Task: estimate the rev-vdW-DF2 result for the Si-terminated ZrSi2(021) surface with one Si atom at 5.6 Å depth replaced by Mg (lattice parameters c < a < b).
Answer: h_Mg above the clean-surface top atomic plane -5.82 Å, Mg offset from the lattice site 0.63 Å, shortest Mg–Si distance 2.67 Å, shortest Mg–Zr distance 2.76 Å, Bader charge on Mg 1.35 e and largest atomic displacement in the host lattice 0.29 Å